Crystal  Space group  Case  Method  Result
V2Cr3Fe3Li4O16  P-1  -  r2SCAN+U  density ρ 4.12 g/cm3; energy above the convex hull of competing phases 77 meV atom⁻¹
Pb2GaCu  I4/mcm  -  r²SCAN  volume 23.1 Å3/atom
HgBa3Te3  P4/nmm  -  HSE  calculated Eg^dir 1.85 eV
Sn4HfBe5Cu4Li6S20  I-4  -  r2SCANh  calculated band gap Eg 2.69 eV
L21 InTiCu2  -  (331) surface  r²SCAN  surface energy per unit area 1.59 J/m^2
Mn2TaGa  Fm-3m  (110) surface  r²SCAN  surface energy per unit area 1.79 J/m^2
Mg4CdS5  I-4m2  -  the study of doping limits (r2SCAN, against HSE06's band edges)  n-type dopability limit below the conduction-band minimum (CBM) -0.07 eV; EF − EV at the p-type doping limit 0.39 eV
RbScAl4CTeSe5  Cm  (111) surface  r2SCAN+rVV10  surface energy per unit area 0.77 J/m^2